Computed values

r²SCAN gives Rb2RuOs3O12 in R-3m a magnitude of ms(Ru) with SOC of 1.02 Bohr magnetons and a magnitude of ms(Os) with SOC of 0.54 Bohr magnetons.